Computed values

At the hybrid DFT (HSE06) level, nitrogen in an interstitial position (N<sub>i</sub>) in zircon-type hafnium silicate (at the global minimum of its migration energy profile) (remark: a rival form or path lies close; not checked against measurements) shows a charge-state -3 relaxation volume, Fermi level pinned to the valence band edge of 6.4 Å³ and a relaxation volume of the defect with charge -3, electron chemical potential at the CBM of -5.5 Å³.
At the DFT (r2SCAN) level, titanium in an interstitial position (Ti<sub>i</sub>) in HZO (space group Cmmm) shows a shortest Ti–O bond length, q = +2 of 1.98 Å, a shortest Ti–O bond length, q = +1 of 2.06 Å, a shortest Ti–O bond length, q = -1 of 2.14 Å and a shortest Ti–O bond length, q = -2 of 2.14 Å.
According to a mean-field microkinetic model on optB88-vdW//rev-vdW-DF2 (worse than guessing on published processes), thermal ALD, film: CoAl, starting surface: CoAl(110), mixed Al/Co termination, pulse sequence: CoCl<sub>2</sub>, Al(CH<sub>3</sub>)<sub>2</sub>Cl, H<sub>2</sub> (doses: 10 Pa for 2 s then 100 Pa for 10 s then 100 Pa for 10 s, with 5 s purges) (remark: this model missed its lab check; growth from the precursor alone may be false; self-limited growth, off the film's composition, with solid C favoured) has a net Al deposition per ALD cycle at 100 °C of 0.057 atoms/nm² and a net Co deposition per ALD cycle at 100 °C of 6.1 atoms/nm².
According to PBEsol ΔSCF on r²SCAN+rVV10 geometries, an F atom (bonded to Hf; F-Hf 1.88 Å; one of 3 alike) of intact adsorbed HfF4 on Si(100)-(2×1):Cl with Cl–Si–Si–Cl dimers (θ = 0.85 nm⁻²) (remark: its lab check passed, but had no case like this; at best metastable, as a reacted form is lower) has a BE(F 1s) relative to E<sub>vac</sub> of the surface prior to adsorption (single-line experimental calibration) of 690.42 eV.
At the DFT-LDA level, zinc-doped Hf<sub>0.5</sub>Zr<sub>0.5</sub>O<sub>2</sub> in the polar Pca2_1 phase, Zn on 6.25% of cation sites with compensating V_O on 3.12% of O sites (fully relaxed (zero stress), one Hf<sub>15</sub>Zr<sub>15</sub>Zn<sub>2</sub>O<sub>62</sub> SQS realization, single ferroelectric domain, Voigt axes 1 ∥ long lattice vector and 3 ∥ P counted from fluorite) (remark: not checked against measurements) shows an e<sub>33</sub> of -1.00 C/m², an e<sub>31</sub> of -0.41 C/m², an e<sub>32</sub> of -1.16 C/m², an e<sub>15</sub> of 0.11 C/m² and an e<sub>24</sub> of 0.84 C/m².
According to HSE06 on r²SCAN geometries, an O atom (bonded to 2 In and 2 Zn; 3.88 Å from the defect) at an O vacancy (charge 0; the missing O was bonded to 1 In and 3 Zn; nearest metals Zn at 1.7 Å, Zn at 1.9 Å, In at 2.2 Å, Zn at 2.4 Å and Zn at 3.1 Å) in amorphous In-Zn mixed oxide with a molar In-to-Zn ratio of 1:3 (remark: such values missed their lab check; a learned potential made the glass; it may ionize in a larger cell) has a ¹⁷O quadrupolar coupling constant C_Q of 3.71 MHz.
According to B3LYP-D4/C-PCM, the second intermediate in the aqueous cleavage of the Si-N bond of Si(NH2)3-NH2 (a cluster model of silicon nitride) by HF with acetic acid (3 further explicit waters, etchant at 1 mol/L, its parts already together, associative path; at this point: adduct) has a Si-N bond distance (bond to the leaving group) of 1.867 Å, a silicon–fluorine distance in the new bond of 1.703 Å and an entering group–reaction centre–leaving group bond angle of 88 deg.
At the LAK ΔSCF on r²SCAN geometries level, a Zn atom (with a share of the trapped electrons; neighbours O at 1.95, 2.00 and 2.09 Å; nearest metal Zn at 2.50 Å; 1.59 Å from the defect) at an O vacancy (charge 0; the missing O was bonded to 1 In, 1 Ga and 2 Zn; nearest metals Zn at 1.6 Å, Ga at 1.8 Å, Zn at 1.8 Å, In at 2.9 Å and Zn at 3.4 Å) in amorphous In-Ga-Zn-O (In:Ga:Zn = 2:1:2) (remark: not checked against measurements; a learned potential made the glass) shows a ΔE<sub>B</sub>(Zn 2p) with respect to the pristine-film Zn average of -0.26 eV.